Task: estimate the r2SCAN+rVV10 result for H2Se on clean Ge(100)-p(2×2) with buckled dimers (undissociated, 0.78 molecules/nm²) (remark: at best metastable, as a reacted form is lower in r2SCAN+rVV10).
Answer: shortest Se-Ge bond length between adsorbate and surface 2.64 angstrom and largest change in Se–H bond distance upon adsorption 0.026 angstrom

Task: estimate the r2SCAN+rVV10 result for a vacuum-separated ZrO2 (100) slab containing 8 cation planes and constructed from the tetragonal structure (space group P42/nmc) (planes indexed using lattice constants 3.6, 3.6, 5.2 Å, after adsorption of 1 H2O on each face of the 37 Å² cell) (remark: not checked against measurements; it may have no barrier to the lower form; only metastable).
Answer: percent change in the distance between cation planes 1 and 2 with respect to the bulk (counting inward from each surface and averaging the two) -19.7 %, percent change in the distance between cation planes 2 and 3 with respect to the bulk (counting inward from each surface and averaging the two) 15.0 %, percent change in the distance between cation planes 3 and 4 with respect to the bulk (counting inward from each surface and averaging the two) -9.4 % and percent change in the distance between cation planes 4 and 5 with respect to the bulk (counting inward from each surface and averaging the two) 9.2 %

Task: estimate the optB88-vdW//r2SCAN+rVV10 result for a full inhibitor layer of isopropanol (bound by iPrOH → C3H7O* + ½ H2) on bare TiN(100) surface (grafting density 5.0 molecules/nm², 1.78 nm² simulation cell) (remark: r2SCAN+rVV10 missed its lab check on layers' densities and losses; its electronic state is in doubt).
Answer: mean reaction energy per molecule -1.55 eV and reaction energy for re-adsorption of the most weakly bound molecule -1.41 eV

Task: estimate the ωB97M-V//ωB97X-D3(BJ) result for gaseous ZnPh (name: phenylzinc) (remark: not checked against measurements).
Answer: ionisation energy (vertical) 7.22 eV, adiabatic IE 7.10 eV, vertical electron affinity 1.04 eV, electron affinity E(optimized neutral) − E(optimized anion) 1.18 eV and anion vertical detachment energy 1.34 eV

Task: estimate the harmonic transition-state theory on optB88-vdW//rev-vdW-DF2 result for the reaction Ru(chd)(CO)3* → Ru(chd)(CO)2* + CO* on Ru(10-15) (chd: 1,3-cyclohexadiene) (remark: the same calculation in rev-vdW-DF2 missed its lab check on barriers; it probably has a faster way to split).
Answer: decadic logarithm of the forward rate coefficient in s⁻¹ at 200 °C 12.3, decadic logarithm of the forward rate coefficient in s⁻¹ at 300 °C 12.5, decadic logarithm of the forward rate coefficient in s⁻¹ at 400 °C 12.6, log10 of the backward rate constant in site⁻¹ s⁻¹ at 300 °C and unit coverages -4.7 and log10 of the fraction of gas-phase collisions with the surface that lead to reaction at 300 °C 0.0

Task: estimate the r2SCAN result for the point defect Ga_Al in theta-copper dialuminide [I4/mcm] (remark: not checked against measurements).
Answer: lowest principal value of the force dipole tensor (positive when it dilates the crystal) 0.2 eV, second-largest principal component of the elastic dipole tensor (positive if the defect expands the lattice) 0.5 eV and maximum eigenvalue of the elastic dipole tensor Pij (positive = expansive) 0.6 eV

Task: estimate the HSE06-D3(BJ)//r2SCAN+rVV10 result for the reaction Ga(HCOO)* + 2 F* → Ga vacancy + GaF2(HCOO)(g) at a top Ga atom (originally bonded to 3 F and 2 O) on fluorine-passivated β-Ga2O3(010) with 11.6 fluorine atoms per nm² (periodic surface cell, 1.37 nm² in area) (remark: not checked against measurements; the surface is metastable, as it has a lower form).
Answer: desorption energy (E_des) of the etch product 4.95 eV

Q: What does scalar-relativistic PBE0 give for a neutral He atom interacting with a neutral Hf atom in vacuum (lowest state found, E(AB) − E(A) − E(B)) (remark: not checked against measurements; lacks spin-orbit coupling, which matters here)?
A: The interatomic potential at 1.2 Å is 8.992 eV, the interatomic potential at 1.3 Å is 5.737 eV, the interatomic potential at 1.4 Å is 3.656 eV, the interatomic potential at 1.5 Å is 2.350 eV, the interatomic potential at 1.6 Å is 1.545 eV and the interatomic potential at 1.8 Å is 0.764 eV.

Q: What does PBEsol give for interfacial Ge at coincident Cu(111)/Ru(0001) (one solute per 0.72 nm² of interface, lattice-matched at 13:12 surface cells with a 16.1° twist, mismatch strain of -2.7% and -2.7% taken up by Ru) (remark: not checked against measurements; an idealized interface, with no sites tried inside the Ru)?
A: The solute binding energy at the most stable site relative to a substitutional site in bulk Cu, negative if bound is -0.41 eV.

Q: What does r2SCAN give for an O atom (bonded to 1 Ga and 3 Zn; 2.44 Å from the defect) at an O vacancy holding one H (charge -1; as H on metal; the missing O was bonded to 3 In and 1 Zn; nearest metals Zn at 1.5 Å, Zn at 1.7 Å, Zn at 1.8 Å, Zn at 2.4 Å and Zn at 3.2 Å) in amorphous InGaZnO4 (remark: not checked against measurements; a learned potential made the glass; metals trap two of the electrons, and in HSE06 such forms are almost never as stable as charge +1; includes a lasting rearrangement of the glass; without the cell's charged background, about 0.2 eV higher per unit of positive charge; with the core hole its sign may differ)?
A: The initial-state ΔBE(O 1s) vs. the O mean in the defect-free film is 0.87 eV and the initial-state O 1s core-level shift (CLS) from the same atom's binding energy in the pristine structure is 0.40 eV.

Task: estimate the PBEsol result for C atoms dispersed at random in the lattice interstices of titanium [P63/mmc] (defect-to-lattice-site ratio 3.1:100).
Answer: typical nearest-neighbour C–C separation 4.90 angstrom, typical distance d(C–Ti) to the closest Ti atom 2.07 angstrom and typical nearest-neighbour Ti–Ti separation 2.83 angstrom

Task: estimate the r2SCAN-D4//ωB97X-D3(BJ) result for the gas-phase ion-pair formation e⁻ + BEtCl → BCl⁻ + C2H5⁺ + e⁻ (remark: not checked against measurements).
Answer: thermodynamic threshold (T = 0 K) 10.90 eV

Task: estimate the PBE0-D3(BJ)/SMD//B3LYP-D4 result for the aqueous cleavage of the Si-N bond of SiH(NH2)2-NHSiH3 (a cluster model of hydrogen-rich nitride or polysilazane) by water (3 further explicit waters, in pure water, associative path) (remark: this method missed its lab check; in ωB97M-V/SMD it lies below a neighboring minimum, so is no barrier from that side).
Answer: G_rel of the 3rd TS (H transfer, T = 25 °C, zero at separated reactants) 13.3 kJ/mol

Task: estimate the optB88-vdW//rev-vdW-DF2 result for the reaction CHCHCHC* → CHCHC* + CH* on Si-terminated TiSi(210) (axes b < c < a) (remark: not checked against measurements).
Answer: energy of reaction with all species adsorbed separately 0.54 eV

Q: What does HSE06 give for V_O–Mg_In in c-indium(III) oxide (charge +2, spin 1/2, on the In site with 6 O at a mean 2.19 Å, about C1 symmetry, nucleus: In with 6 O at 2.15 to 2.26 Å, 2.26 Å from the atom with the most spin) (remark: the isotropic part lacks core polarization)?
A: The ¹¹⁵In hyperfine A-tensor eigenvalue with the smallest absolute value is -56.8 MHz, the A(¹¹⁵In) principal value (second largest in magnitude) is -57.6 MHz and the largest-magnitude principal value of the ¹¹⁵In hyperfine tensor is -62.7 MHz.

Task: estimate the HSE06 result for V_OH defect (one H inside an O vacancy) in a-In-Ga-Zn-O with In:Ga:Zn = 3:1:1 (mean of the values at the individual sites) (remark: a learned potential made the glass; not checked against measurements).
Answer: reaction energy per H atom for vacancy filling by H2 gas (negative if favourable), vacancy charge 0 empty and +1 filled, EF at the conduction band minimum -0.67 eV and reaction energy per H atom for vacancy filling by H2 gas (negative if favourable), vacancy charge +2 empty and +1 filled, EF at the conduction band minimum -0.12 eV

Task: estimate the ωB97M-V//ωB97X-D3(BJ) result for the formation of Cu(NH2)2Cl from CuCl and N2H4 by gas-phase oxidative addition (remark: this method missed its lab check on transition metals' reaction enthalpies; spin-contaminated).
Answer: ΔHr(T = 298 K) 1.8 kJ/mol, free enthalpy of reaction ΔrG at 100 °C and 1 bar 49.3 kJ/mol, free enthalpy of reaction ΔrG at 200 °C and 1 bar 61.6 kJ/mol, free enthalpy of reaction ΔrG at 300 °C and 1 bar 73.6 kJ/mol and free enthalpy of reaction ΔrG at 400 °C and 1 bar 85.1 kJ/mol

Q: What does B2GP-PLYP-D3(BJ)//ωB97X-D3(BJ) give for the gas-phase ion-pair formation e⁻ + MoO2Cl2(SMe2) → MoOCl2(SMe2)⁺ + O⁻ + e⁻ (remark: not checked against measurements)?
A: The thermodynamic threshold (T = 0 K) is 11.55 eV.

Task: estimate the r2SCAN on r2SCAN+rVV10 geometries result for a Cl atom (in Cl5Si2; bonded to Si; one of 5 alike) of reacted Si2Cl6 (split into Cl5H2NSi2 (with NH2 from the slab, with no bond to the surface) and Cl (on Al)) on AlN(0001) with its top Al layer fully capped by NH2 and NH3 in a 3:1 ratio (adsorption density 1.00 nm⁻²) (remark: the slab has an unscreened polarization field; other products may be lower).
Answer: Bader charge on Cl in the ground state -0.73 e, Bader charge of Cl with the core hole (hole charge included) 0.03 e, Bader electrons gained by the adsorbate upon core-hole creation (overestimates the charge transfer) 0.11 and full span of initial-state Cl 2p3/2 XPS shifts within the set of like atoms (highest − lowest) 0.40 eV

Q: What does binary-encounter-Bethe (BEB) theory on Hartree-Fock orbitals with an ωB97M-V threshold give for gaseous ZnH(hmds) (name: (bis(trimethylsilyl)amido)hydridozinc) (remark: not checked against measurements)?
A: The total electron-impact ionization cross section at 10 eV is 0.248 Å², the total electron-impact ionization cross section at 12 eV is 0.796 Å², the total electron-impact ionization cross section at 15 eV is 3.11 Å², the total electron-impact ionization cross section at 20 eV is 9.70 Å², the total electron-impact ionization cross section at 30 eV is 19.0 Å² and the total electron-impact ionization cross section at 50 eV is 26.6 Å².

Q: What does r2SCAN give for an In atom (bonded to 6 O; 3.21 Å from the defect) at interstitial H (charge -1; as H on metal; nearest metals In at 1.9 Å, In at 2.0 Å, In at 3.2 Å, In at 3.4 Å and In at 3.5 Å) in amorphous oxide of In and Ga in the atomic ratio 3:1 (remark: not checked against measurements; a learned potential made the glass; usually not the lowest form at this charge; without the cell's charged background, about 0.2 eV higher per unit of positive charge; with the core hole its sign may differ)?
A: The initial-state ΔBE(In 1s) vs. the In mean in the defect-free film is 0.15 eV and the initial-state In 1s core-level shift (CLS) from the same atom's binding energy in the pristine structure is -0.01 eV.

Q: What does r2SCAN on r2SCAN+rVV10 geometries give for a proton bound to O at the 180° domain wall on (010) in polar orthorhombic (Pca21) ZrO2 (with the tetragonal pattern reversed and the polar layers in register, which is locally Pbca, charge +1, defect at (0.25, 0.25, 0.25) of the non-polar parent's cell, 4-fold O site, one defect per 54 Å² of wall, wall moving with oxygen crossing the cation plane) (remark: not checked against measurements)?
A: The energy barrier for moving the defect-free domain wall over the same wall area is 0.688 eV.

Q: What does r2SCAN-D4//ωB97X-D3(BJ) give for the gas-phase protolysis Ir(acac)(CO)2 + N2H4 → Ir(NH2NH)(CO)2 + Hacac (Hacac: acetylacetone (enol), acac: acetylacetonate) (remark: the same calculation in ωB97M-V missed its lab check on transition metals' reaction enthalpies)?
A: The ΔHr(T = 298 K) is 69.6 kJ/mol.

Q: What does transition-state theory on r2SCAN+rVV10 give for AsH3 adsorbed on adsorbate-free Si(100) with p(2×2) dimer buckling (1.18 nm² of surface per supercell)?
A: The Arrhenius parameter Ea of molecular desorption at 250 °C is 0.88 eV, the log10 of the pre-exponential factor for molecular desorption in s⁻¹ at 250 °C is 15.5, the log10 k_des (k_des in s⁻¹) for desorption of the intact molecule at 150 °C is 4.9, the log10 k_des (k_des in s⁻¹) for desorption of the intact molecule at 250 °C is 7.0, the log10 k_des (k_des in s⁻¹) for desorption of the intact molecule at 350 °C is 8.3 and the log10 k_des (k_des in s⁻¹) for desorption of the intact molecule at 450 °C is 9.3.

Task: estimate the r2SCAN result for N on O's site next to N on O's site in monoclinic HfO2 [P21/c] (charge +4, at a 3-fold site of O, C1 symmetry).
Answer: length of the defect's N-N bond 1.116 angstrom and total magnetic moment (spin contribution) 0 μ_B

Task: estimate the transition-state theory on HSE06-D3(BJ)//r2SCAN+rVV10 result for the reaction HfCl4 → HfCl3* + Cl* at a full inhibitor layer of (dimethylamino)trimethylsilane (bound by SiMe3(NMe2) + H* → SiC3H9* + C2H7N; 2.8 per nm²), less one molecule per cell, on Cu2O(100) with bridging OH at an areal density of 5.6/nm², standing in for copper's native oxide (1.43 nm² supercell, gas pressure 10 Pa) (remark: not checked against measurements; from a constrained structure, not a true saddle; with estimated vibrations).
Answer: Arrhenius activation energy for reaction from the adsorbed state (250 °C) 0.43 eV, decadic logarithm of the rate coefficient in s⁻¹ for reaction out of the adsorbed state at 250 °C 9.9, log10 of the back-reaction rate constant in s⁻¹ at 250 °C 5.4 and log10 of forward reaction events per site per second at 250 °C, disregarding the reverse reaction 4.1

Task: estimate the r2SCAN+rVV10 result for one N2 molecule in non-crystalline SiBCN with 8 atom % H (represented by Si28B24N54C8H10) (at one cell's bottleneck, in a ring of 3 Si, 4 B, 1 C and 6 N atoms, centred 1.4 Å from the nearest atom of the undisturbed glass, closest contact N to H 1.91 Å, at the transition state) (remark: the glass is a bond-switching model; for the intact gas, which may also react with the glass).
Answer: sum of the net Bader charges of the molecule's atoms -0.09 e, bond length of the molecule 1.113 angstrom, maximum displacement d_max of any glass atom 0.70 angstrom and glass strain energy 0.64 eV

Q: What does r2SCAN with semicore states give for an O atom (bonded to 2 In and 1 Ga at 1.80 to 2.15 Å) (the lower in coupling of 2 such) in amorphous In-Ga-Zn oxide (In:Ga:Zn = 2:1:1) (defect-free, quenched sample 3) (remark: such values missed their lab check; a learned potential made the glass)?
A: The C_Q (e²qQ/h) of ¹⁷O is 5.26 MHz.

Q: What does rev-vdW-DF2//r2SCAN+rVV10 give for the reaction Al* + 3 F* + 2 Sn(acac)2(g) → Al vacancy + AlF(acac)2(g) + 2 SnF(acac)(g) at a top Al atom (originally bonded to 4 F and 2 O) on non-crystalline AlOF (for a reconstructed variant of the surface, lateral cell area 1.39 nm²) (remark: r2SCAN+rVV10 missed its lab check on which materials etch; one site of one small amorphous model)?
A: The overall reaction energy per atom removed is 3.28 eV.

Task: estimate the transition-state theory on rev-vdW-DF2//r2SCAN+rVV10 result for the reaction [C6H4N3]* + Ru(tmm)(CO)3 → [C6H4N3]Ru(tmm)(CO)2* + CO (Ru(tmm)(CO)3 = tricarbonyl(trimethylenemethane)ruthenium) at a full inhibitor layer of benzotriazole (bound by benzotriazole + OH* → C6H4N3* + H2O; 2.1 per nm²), less one molecule per cell, on a-SiO2 (4.1 OH/nm²) (1.45 nm² supercell, gas pressure 10 Pa) (remark: not checked against measurements; a lower path may exist; an unconfirmed saddle; one patch of a glass that a learned potential made; the reference layer relaxed to a lower form; the slab has a lower form; with estimated vibrations).
Answer: decadic logarithm of the rate coefficient in s⁻¹ for reaction out of the adsorbed state at 250 °C -7.3

Task: estimate the LC-ωPBE-D3(BJ)/SMD//B3LYP-D4 result for Si–Si bond scission in Si(SiH3)F2-SiH3 (Si cluster model) by aqueous F⁻ in the presence of NH4⁺ (associative mechanism, 3 additional explicit waters, preformed etchant complex at 1 mol/L) (remark: this method missed its lab check).
Answer: Gibbs free energy of the reactant complex relative to the separated reactants at 25 °C 26.3 kJ/mol, Gibbs free energy of the first intermediate (adduct) relative to the separated reactants at 25 °C -7.9 kJ/mol, Gibbs energy of the second transition state relative to the separated reactants (Si-O forms and Si-Si breaks, 25 °C) 74.5 kJ/mol, ΔG of the second intermediate vs. separated reactants (bond broken, new group bound to the center, 25 °C) 62.9 kJ/mol and ΔGPC relative to isolated reactants (T = 25 °C) -118.1 kJ/mol

Task: estimate the r2SCAN result for an O vacancy in amorphous In-Ga oxide (In:Ga = 1:5) (mean over O sites bonded to 2 Ga) (remark: a learned potential made the glass; not checked against measurements).
Answer: ΔE relative to the O-site average, q = +2 -0.37 eV